Calculated properties

Cs2Hg3S4 (Ibam) | revPBE | ΔHf: -0.49 eV atom⁻¹
Eu3In2P4 (Pnnm, no. 58) | HSE06 | ΔHf: -0.96 eV atom⁻¹
Ga2O4Sr (P21/c, no. 14) | revPBE+D3 | ΔHf: -2.21 eV atom⁻¹
Cr23C6 (Fm-3m) | r²SCANh | ΔHf: 0.16 eV atom⁻¹; vs experiment: formation enthalpy -328.44 kJ/mol, or -0.11738 eV/atom (298 K)
rock salt CaTe (Fm-3m, no. 225) | HSE06 | ΔHf: -1.85 eV atom⁻¹; vs experiment: formation enthalpy -1.366 eV/atom (B1, 298.15 K)
sphene (CaO5SiTi) (C2/c, no. 15) | BEEF-vdW | ΔHf: -3.07 eV atom⁻¹; vs experiment: CaO5SiTi (sphene): formation enthalpy -2603.3 kJ/mol, or -3.3727 eV/atom (298 K)
paramelaconite (Cu4O3) | PBE0 | ΔHf: -0.63 eV atom⁻¹
calcite-type BO3V | HSEsol | ΔHf: -2.73 eV atom⁻¹
CaF3Rb (Pm-3m, no. 221) | PBE+D3 | ΔHf: -3.52 eV atom⁻¹
cotunnite-type BaI2 | r²SCAN+D4 | ΔHf: -2.10 eV atom⁻¹; vs experiment: formation enthalpy -602 kJ/mol (298 K)
cristobalite-type BO4P | r²SCAN+D3 | ΔHf: -2.50 eV atom⁻¹
monoclinic F6K3Y | SCAN | ΔHf: -3.60 eV atom⁻¹
K2Cd(CN)4 (Fd-3m) | vdW-DF2 | ΔHf: -0.26 eV atom⁻¹
O4SiZn2-I | r²SCANh | ΔHf: -2.30 eV atom⁻¹; vs experiment: formation enthalpy -379.8 kcal/mol (willemite, 298 K)
PrPt (Pnma) | HSE06, corrected for spin-orbit coupling | ΔHf: -1.21 eV atom⁻¹; vs experiment: PrPt (Cmcm): formation enthalpy -206.9 kJ/mol (298 K, high temperature calorimetry)
MgSe4SnSr (Fdd2, no. 43) | optB86b-vdW | ΔHf: -1.12 eV atom⁻¹